{"compound": "HF₂⁻-induced rupture of the Ge–Ge bond in the model germanium cluster GeH₂(GeH₃)-GeH₃ in water with NH₄⁺ present", "system": "3 additional explicit water molecules, 1 M preassociated etchant, direct pathway without adduct formation", "method": "LC-ωPBE-D3(BJ)/SMD//B3LYP-D4", "remark": "this method missed its lab check; the change with temperature is unreliable; ωB97M-V's barriers for Ge and SiGe are far above those from measured etch rates", "log10(k_Eyring/s⁻¹) per bond at 80 °C with 1 mol/L pre-associated etchant": -13.3}
{"compound": "aqueous cleavage of the Si-O bond of Si(OCH3)2(CH=CH2)-OCH3 by OH⁻", "system": "extra explicit waters: 3, etchant: 1 M, mechanism: associative", "method": "PBE0-D3(BJ)/SMD//B3LYP-D4", "remark": "this method missed its lab check; the change with temperature is unreliable", "decadic logarithm of the Eyring–Polanyi rate per bond in s⁻¹ at 80 °C with etchant at 1 mol dm⁻³": 0.0}
{"compound": "In-As bond oxidation in an aqueous medium with H₂O₂ as the oxidizing agent (InAs represented by an In(OH)₂(H₂O)-AsH₂ cluster)", "system": "3 additional explicit water molecules, 1 M etchant, stepwise oxidation", "method": "DLPNO-CCSD(T)/CBS//B3LYP-D4 plus ωB97M-V/SMD solvation", "remark": "this method missed its lab check; the change with temperature is unreliable; B3LYP-D4 and ωB97M-V disagree, so the saddle may be misplaced; the metal has fewer neighbors than in many solids, so may react far more easily than its film; the metal may hold too few waters; ωB97M-V's barriers on metals are below measured ones", "decadic logarithm of the Eyring–Polanyi rate per bond in s⁻¹ at 80 °C with etchant at 1 mol dm⁻³": -3.0}
{"compound": "reaction of HF with Si(OSiH₃)(OH)₂–OSiH₃ (model compound for SiO₂) that cleaves the Si–O linkage in aqueous solution", "system": "extra explicit waters: 6, etchant: 1 M, mechanism: associative", "method": "PBE0-D3(BJ)/SMD//B3LYP-D4", "remark": "this method missed its lab check; the change with temperature is unreliable", "decadic logarithm of the Eyring–Polanyi rate per bond in s⁻¹ at 80 °C with etchant at 1 mol dm⁻³": 1.9}